First-principles data

Compound & Symmetry & Case & Method & Remark & VBM depth below vacuum [eV] \\
\hline
C10H12CuN4O4 (010) surface & P2_1/c & H termination above C, H, C, H, C and N, from the bulk band edges & r2SCAN+rVV10 & - & 4.70 \\
Bi2SeS2 (101) surface & Immm & a half-occupied layer of Se termination above S, from the bulk band edges & DFT-HSE06 & - & 5.73 \\
TmWO4Cl (010) surface & P-1 & Cl termination above O, from the bulk band edges & DFT-HSE06 & 4f levels left out & 9.06 \\
Cu2Ga2SeS3 (20-1) surface & C2 & Cu termination above S, from the bulk band edges & DFT-r2SCAN & - & 5.17 \\
Y2Ru2O7 & Fd-3m & (110) surface, ending in half a plane of O over half a plane of YRu, half a plane of O and YRuO3, from the bulk band edges & DFT-r2SCAN & - & 4.35 \\
InPO4·2H2O & P21/c & (001) surface, ending in H (out of OH2) over OH (out of OH2), O, O, P, InOH, O2H, O2H, InOH, P, O, O and OH2, from the bulk band edges & DFT-HSE06 & - & 9.03 \\
half-Heusler ScPtSb (110) surface & F-43m & ScPtSb termination above ScPtSb, from the bulk band edges & DFT-r2SCAN & - & 4.06 \\
HgBeTe2 (110) surface & I-42d & Te termination above HgBe, from the bulk band edges & DFT-HSE06 & - & 5.46 \\
GaAl3As4 (110) surface & P-43m & GaAlAs2 termination above Al2As2, from the bulk band edges & DFT-r2SCAN & - & 5.54 \\
Sr4FeSbO8 (110) surface & Cmmm & a half-occupied layer of Fe termination above Sr, from the bulk band edges & DFT-HSE06 & - & 4.39 \\
half-Heusler TaCoSn & F-43m & (311) surface, ending in Co over Ta, from the bulk band edges & DFT-r2SCAN & - & 4.43 \\
Ga8BiAs7 (110) surface & F-43m & Ga termination above Ga2As4, from the bulk band edges & DFT-HSE06 & - & 4.95 \\
CuC4ONH7Cl (010) surface & C2/m & 2 H termination above Cl, from the bulk band edges & DFT-HSE06 & - & 6.41 \\
Cu3PSe3S (010) surface & Cm & CuPSeS termination above CuSe, from the bulk band edges & DFT-HSE06 & - & 6.11 \\
BaSrMgSbP (010) surface & Cmc2_1 & Ba termination above P, from the bulk band edges & r2SCAN+rVV10 & - & 2.16 \\
SrSn4Te5 (105) surface & Immm & SrSn4Te5 termination above SrSn4Te5, from the bulk band edges & DFT-HSE06 & - & 4.05 \\